DFT results

In₅Pd₂Y₄ (#10) by r2SCAN meta-GGA → reflectance (450 nm) 48 %, reflectance (550 nm) 54 %, reflectance (633 nm) 54 %, reflectance (650 nm) 55 %
La₅S₄Se (#71) by r2SCAN+rVV10 → reflectance (450 nm) 25 %, reflectance (550 nm) 23 %, reflectance (633 nm) 61 %, reflectance (650 nm) 65 %
Mg3Au2Zn (P4/mmm) by r2SCAN meta-GGA → reflectance (450 nm) 86 %, reflectance (550 nm) 89 %, reflectance (633 nm) 89 %, reflectance (650 nm) 89 %
Pt₄SnSr (#216) by r2SCAN meta-GGA → reflectance (450 nm) 58 %, reflectance (550 nm) 63 %, reflectance (633 nm) 57 %, reflectance (650 nm) 57 %
MoPd₃ (#166) by r2SCAN meta-GGA → reflectance (450 nm) 69 %, reflectance (550 nm) 70 %, reflectance (633 nm) 70 %, reflectance (650 nm) 70 %
In₃Mg₂Zr (#65) by r2SCAN meta-GGA → reflectance (450 nm) 61 %, reflectance (550 nm) 61 %, reflectance (633 nm) 60 %, reflectance (650 nm) 60 %
Ga₂HfPd₃ (#164) by r2SCAN meta-GGA → reflectance (450 nm) 40 %, reflectance (550 nm) 46 %, reflectance (633 nm) 48 %, reflectance (650 nm) 50 %
Nb2MoFe (P4/mmm) by r2SCAN meta-GGA → reflectance (450 nm) 59 %, reflectance (550 nm) 59 %, reflectance (633 nm) 58 %, reflectance (650 nm) 57 %
Au₃BaSi₂ (#12) by r2SCAN meta-GGA → reflectance (450 nm) 42 %, reflectance (550 nm) 49 %, reflectance (633 nm) 54 %, reflectance (650 nm) 55 %
PdRhSr₂Zn (#44) by r2SCAN meta-GGA → reflectance (450 nm) 45 %, reflectance (550 nm) 45 %, reflectance (633 nm) 50 %, reflectance (650 nm) 50 %
CaMgNi (#62) by r2SCAN meta-GGA → reflectance (450 nm) 65 %, reflectance (550 nm) 66 %, reflectance (633 nm) 64 %, reflectance (650 nm) 64 %
HfNb₂Zn₆ (#166) by r2SCAN meta-GGA → reflectance (450 nm) 47 %, reflectance (550 nm) 51 %, reflectance (633 nm) 52 %, reflectance (650 nm) 53 %
AgSnTi (#194) by r2SCAN meta-GGA → reflectance (450 nm) 46 %, reflectance (550 nm) 46 %, reflectance (633 nm) 48 %, reflectance (650 nm) 48 %
Ba₂PPd₄Sb₃ (#115) by r2SCAN meta-GGA → reflectance (450 nm) 23 %, reflectance (550 nm) 45 %, reflectance (633 nm) 57 %, reflectance (650 nm) 58 %
Au₂CaGaGe (#129) by r2SCAN meta-GGA → reflectance (450 nm) 47 %, reflectance (550 nm) 56 %, reflectance (633 nm) 55 %, reflectance (650 nm) 54 %
Rh₂SiZr (#63) by r2SCAN meta-GGA → reflectance (450 nm) 51 %, reflectance (550 nm) 54 %, reflectance (633 nm) 55 %, reflectance (650 nm) 55 %
In₆Pd₆Sr (#71) by r2SCAN meta-GGA → reflectance (450 nm) 54 %, reflectance (550 nm) 63 %, reflectance (633 nm) 63 %, reflectance (650 nm) 63 %
Mg3AgGa (C2/m) by r2SCAN meta-GGA → reflectance (450 nm) 82 %, reflectance (550 nm) 81 %, reflectance (633 nm) 80 %, reflectance (650 nm) 80 %
BiIn₂Mg₂ (#127) by r2SCAN+rVV10 → reflectance (450 nm) 79 %, reflectance (550 nm) 84 %, reflectance (633 nm) 86 %, reflectance (650 nm) 87 %
Y3PdGa3Si2 (P-62m) by r2SCAN meta-GGA → reflectance (450 nm) 53 %, reflectance (550 nm) 49 %, reflectance (633 nm) 54 %, reflectance (650 nm) 53 %
CaGe₂IrRu (#119) by r2SCAN meta-GGA → reflectance (450 nm) 39 %, reflectance (550 nm) 44 %, reflectance (633 nm) 48 %, reflectance (650 nm) 48 %
AuBa₃In (#69) by r2SCAN meta-GGA → reflectance (450 nm) 43 %, reflectance (550 nm) 52 %, reflectance (633 nm) 51 %, reflectance (650 nm) 51 %
Ir₄La₂Si₃Ti (#115) by r2SCAN meta-GGA → reflectance (450 nm) 47 %, reflectance (550 nm) 44 %, reflectance (633 nm) 43 %, reflectance (650 nm) 43 %
As₄Sr₂YZr (#10) by r2SCAN+rVV10 → reflectance (450 nm) 27 %, reflectance (550 nm) 37 %, reflectance (633 nm) 35 %, reflectance (650 nm) 35 %